First-principles data

compound; symmetry; case; functional; remark; result
KMn2(PO4)3; R-3, No. 148; -; r²SCAN+U; -; "max. atomic moment 2.64 μ_B; saturation magnetization 0.00 T; E(lowest non-FM order) − E(FM) -3 meV per magnetic atom"
B2AsP; I-42d, No. 122; (116) surface; r²SCAN; may be polar; surface formation energy 1.84 J/m^2
Rb2CdSnS4; C2/c, No. 15; -; HSE; -; "theoretical direct band gap 2.56 eV; theoretical energy gap including spin-orbit interaction 2.56 eV"
Mg9In2O12; C2/m, No. 12; -; r²SCAN; -; bulk modulus B 152 GPa
RbK2NaMg6Sn2O12; Cmcm, No. 63; -; r²SCAN+rVV10; -; "density 4.53 g cm⁻³; energy above the lowest-energy combination of other phases 59 meV atom⁻¹; crystal binding energy relative to isolated atoms 4.72 eV/atom"
AgCO3; Cmcm; (110) surface; r²SCAN; -; IP 6.70 eV
Ir2N; P-3m1, No. 164; -; r²SCAN+rVV10; -; magnetic moment 0.00 Bohr magnetons per atom
ReBr4; C2/m, No. 12; (001) surface; the study of adsorption in HSE06 (starting from r²SCAN+rVV10's structures); -; ΔE_ads(CO) at the HSE06 level -0.01 eV